Simulation summary

## C32H22CuN8O4S4 (space group P1)
r2SCAN+rVV10 results
electrons per atom (filled shells, Cu 3d): 9.5
band centre from the valence band top (filled shells, Cu 3d): -3.02 eV
electrons per atom (filled shells, C 2p): 2.5
band centre from the valence band top (filled shells, C 2p): -6.23 eV
electrons per atom (filled shells, O 2p): 4.3
band centre from the valence band top (filled shells, O 2p): -5.12 eV

## C4Ni13Tm4 (space group Cmmm)
DFT (r2SCAN) results
formation energy: -0.4 eV per atom